PBE gives GeSSeSn (space group R3m, no. 160) a computed band gap of 0.3 eV. mBJ predicts that S$_{2}$SeSn$_{4}$Te (space group Pm, no. 6) (remark: doubtful: the k-points may have missed a band edge, or a crossing of bands) has a mean electron mass of 0.36 electron masses. vdW-DF-cx predicts that Si3Ge5 (space group P-43m) (-1% biaxial strain in the (001) plane) has a computed band gap of 0.2 eV. HSE06@PBE predicts that GeSSeZn (space group P$\bar{6}$m2, no. 187) has a computed band gap of 1.2 eV. rigid-ion Morse (force field) gives Ni2ZrTiO6 (space group R3) (remark: without LO-TO splitting) a top optical phonon of 800 cm⁻¹. HSE06@PBE gives t-hafnium oxide (under biaxial strain of -3.6% in the (100) plane, other dimensions fixed) a computed band gap of 6.3 eV. Experiment gives unstrained HfO2 (monoclinic, P21/c) a band gap of 5.7 eV. PBEsol predicts that magnesium cadmium calcium sulfide (Mg$_{2}$CdCaS$_{4}$) (space group Cm, no. 8) has a transverse speed of sound in a polycrystal of 2.037 km/s and an elastic Debye temperature of 235.0 K. HSE06@PBE predicts that Al$_{3}$AsIn$_{3}$P$_{5}$ (space group Pmm2, no. 25) has a computed smallest direct gap of 1.925 eV.